DFT results

crystal & symmetry & case & theory & remark & result \\
\hline
4H-silicon carbide & - & nearest-neighbor Cl(C)–H(i) pair, at the h site of C, total magnetic moment 0 μ_B for q = 0 and 1 μ_B for q = -1 & HISS & depends on the cell's size & generalized coordinate change ΔQ, charge states 0/-1 1.55 amu^½ Å; maximum atomic displacement between charge states 0 and -1 0.27 angstrom \\
zinc-blende GaAs & F-43m & O on As's site next to a vacancy of Ga, net spin 1 μB at charge -1 and 0 μB at charge -2 & r²SCAN & - & generalized coordinate change ΔQ, charge states -1/-2 2.26 amu^½ Å; maximum atomic displacement between charge states -1 and -2 0.09 angstrom \\
Ga vacancy near the Si3N4/Al0.25Ga0.75N interface, polar faces & - & 5.8 Å into the Al0.25Ga0.75N from interface 1, the metal face, (0001), of Al0.25Ga0.75N against Si3N4, site bonded to 4 N & HSE & one site in one model; the defect moves or rebonds away from this site; this method missed its lab check; includes rebonding & offset ΔQ of the potential energy minima in the configuration coordinate diagram, +2/0 10.9 amu^½ Å \\
N replacing O near the interface of an amorphous Al2O3 layer on amorphous InGaZn4O7 & - & z = 2.2 Å into a-InGaZn4O7 (z = 0 at interface 1), bonding neighbors: 4 Zn & HSE & one site in one model; a metastable level; the glass itself may hold the carrier; includes a wider rearrangement of the stack; not converged with the cell's size; this method missed its lab check; includes rebonding & offset ΔQ of the potential energy minima in the configuration coordinate diagram, +2/+1 20.6 amu^½ Å \\
baddeleyite-type hafnium oxide & - & nearest-neighbor F(O)–Lu(Hf) pair, O site, CN = 3 (Hf), d_avg = 2.08 Å, M = 1 μB (q = +1), 0 μB (q = 0) & DD-r²SCAN & - & generalized coordinate change ΔQ, charge states +1/0 3.53 amu^½ Å; maximum atomic displacement between charge states +1 and 0 0.17 angstrom \\
rutile tin dioxide & - & N(O), spin magnetic moments of 1 and 2 μB in charge states +4 and +3, respectively, metastable in charge state +3 & HSE & it has rearranged away from the named sites; the same atoms are lower as another defect; one charge is never the lowest (negative U) & generalized coordinate change ΔQ, charge states +4/+3 2.72 amu^½ Å; maximum atomic displacement between charge states +4 and +3 0.15 angstrom \\
zinc-blende SiGe & F-43m & vacancy of Si next to interstitial O, an ordered alloy, net spin 0 μB at charge 0 and 1 μB at charge -1 & HSE & the same atoms are lower as another defect & generalized coordinate change ΔQ, charge states 0/-1 2.54 amu^½ Å; maximum atomic displacement between charge states 0 and -1 0.14 angstrom \\
O_i near the SiO2/Si0.75Ge0.25(001) interface, Si0.75Ge0.25 coherently strained to Si & - & amorphous SiO2 layer, 2.4 Å away from interface 1, bonded to 2 silicon atom(s) when the charge is 0 and 2 when it is -2 & HSE & one site in one model; the defect moves or rebonds away from this site; its depth differs with its charge; this method missed its lab check; includes rebonding & offset ΔQ of the potential energy minima in the configuration coordinate diagram, -1/-2 6.7 amu^½ Å \\
HfZrO4 (HZO) & Pc, monoclinic & nearest-neighbor Sc(Hf)–V(O) pair, O site, 2 Hf + 1 Zr neighbours at a mean 2.11 Å, net moment 1 μB at charge +2 and 0 μB at charge +1 & r²SCAN & one charge would lose its carrier to a band & generalized coordinate change ΔQ, charge states +2/+1 2.38 amu^½ Å; maximum atomic displacement between charge states +2 and +1 0.14 angstrom \\
indium substituting for silicon near the interface of amorphous SiO2 on amorphous InGaZnO4, model 2 & - & z = 3.0 Å into a-SiO2 (z = 0 at interface 1), bonding neighbors: 4 O & HSE & one site in one model; involves a charge at which the stack's own anions bond to each other; this method missed its lab check; includes rebonding & offset ΔQ of the potential energy minima in the configuration coordinate diagram, +1/-1 13.3 amu^½ Å \\
α-alumina & R-3c, rhombohedral & Ge(Al), M_tot = 1 μ_B at q = 0, M_tot = 0 μ_B at q = -1 & HISS & one charge is never the lowest (negative U) & generalized coordinate change ΔQ, charge states 0/-1 2.14 amu^½ Å; maximum atomic displacement between charge states 0 and -1 0.18 angstrom \\
interstitial hydrogen close to the interface between Al2SiO5 and GaN(0001) & - & depth 5.0 Å in amorphous Al2SiO5 from interface 1 (Ga-polar (0001) GaN/a-Al2SiO5), q = +1: bonded to 1 O, q = -1: bonded to 1 Si & HSE & one site in one model; one charge is only metastable; this method missed its lab check; includes rebonding & offset ΔQ of the potential energy minima in the configuration coordinate diagram, +1/-1 17.1 amu^½ Å \\
InGaZnO4 & P2/m & Al on Zn's site next to a vacancy of Zn, with its cations ordered, net spin 1 μB at charge 0 and 0 μB at charge -1 & r²SCAN & one charge is never the lowest (negative U) & generalized coordinate change ΔQ, charge states 0/-1 1.12 amu^½ Å; maximum atomic displacement between charge states 0 and -1 0.05 angstrom \\
cubic yttrium oxide & Ia-3, cubic & Bi(Y), Y site, CN = 6 (O), d_avg = 2.28 Å, M = 0 μB (q = +2), 1 μB (q = +1) & DD-r²SCAN & one charge is never the lowest (negative U) & generalized coordinate change ΔQ, charge states +2/+1 1.71 amu^½ Å; maximum atomic displacement between charge states +2 and +1 0.15 angstrom \\
beta-silicon nitride & P63/m, hexagonal & nearest-neighbor O(N)–V(N) pair, on N bonded to 3 Si at 1.73 Å on average and N bonded to 3 Si at 1.74 Å on average, magnetization 0 μB per cell at charge -2 and 1 μB per cell at charge -3 & DD-r²SCAN & - & generalized coordinate change ΔQ, charge states -2/-3 2.01 amu^½ Å; maximum atomic displacement between charge states -2 and -3 0.20 angstrom \\
cubic BN (boron nitride) & F-43m, cubic & C(B), M_tot = 1 μ_B at q = 0, M_tot = 0 μ_B at q = -1 & HISS & one charge is never the lowest (negative U) & generalized coordinate change ΔQ, charge states 0/-1 2.29 amu^½ Å; maximum atomic displacement between charge states 0 and -1 0.52 angstrom \\
wurtzite zinc oxide & - & nearest-neighbor Mg(Zn)–V(O) pair, M_tot = 1 μ_B at q = +1, M_tot = 0 μ_B at q = 0 & HSE & one charge is never the lowest (negative U); the pair isn't bound at some charges & generalized coordinate change ΔQ, charge states +1/0 5.03 amu^½ Å; maximum atomic displacement between charge states +1 and 0 0.33 angstrom \\
Ga at the As site near the In0.5Ga0.5As(110) interface with Al2O3 on top & - & at 3.1 Å into In0.5Ga0.5As off interface 1, the In0.5Ga0.5As (110) upper face bordering Al2O3, with bonds to 2 Ga and 2 In & HSE & one site in one model; one charge is only metastable; this method missed its lab check; includes rebonding & offset ΔQ of the potential energy minima in the configuration coordinate diagram, +2/0 16.2 amu^½ Å \\
cubic MgO (magnesium oxide) & Fm-3m, cubic & Rh(Mg), M_tot = 1 μ_B at q = +2, M_tot = 0 μ_B at q = +1 & HSE & - & generalized coordinate change ΔQ, charge states +2/+1 0.98 amu^½ Å; maximum atomic displacement between charge states +2 and +1 0.08 angstrom \\
wurtzite BeO & P63mc & F on O's site, net spin 0 μB at charge -1 and 1 μB at charge -2 & DD-r²SCAN & one charge is never the lowest (negative U) & generalized coordinate change ΔQ, charge states -1/-2 2.01 amu^½ Å; maximum atomic displacement between charge states -1 and -2 0.40 angstrom \\
low quartz (silica) & - & nearest-neighbor C(Si)–F(i) pair, M_tot = 1 μ_B at q = -2, M_tot = 0 μ_B at q = -3 & HISS & it has rearranged away from the named sites; the pair isn't bound at some charges; an unsure charge correction & generalized coordinate change ΔQ, charge states -2/-3 15.27 amu^½ Å; maximum atomic displacement between charge states -2 and -3 1.71 angstrom \\
cubic Cu2O (cuprous oxide) & Pn-3m, cubic & Mg(Cu), M_tot = 0 μ_B at q = +1, M_tot = 1 μ_B at q = 0 & DD-r²SCAN & it has rearranged away from the named sites & generalized coordinate change ΔQ, charge states +1/0 2.47 amu^½ Å; maximum atomic displacement between charge states +1 and 0 0.13 angstrom \\
diamond cubic silicon & Fd-3m, cubic & nearest-neighbor S(Si)–F(i) pair, M_tot = 0 μ_B at q = +1, M_tot = 1 μ_B at q = 0 & DD-r²SCAN & it has rearranged away from the named sites & generalized coordinate change ΔQ, charge states +1/0 0.37 amu^½ Å; maximum atomic displacement between charge states +1 and 0 0.02 angstrom \\
regular O atom (as a self-trapping site) near the interface of amorphous HfO2 on amorphous In3GaZn2O8 & - & 1.3 Å deep in the a-In3GaZn2O8 layer measured from interface 1, bonded to 1 Hf and 2 In & HSE & one site in one model; a metastable level; the glass itself may hold the carrier; this method missed its lab check; includes rebonding & offset ΔQ of the potential energy minima in the configuration coordinate diagram, +2/+1 4.9 amu^½ Å \\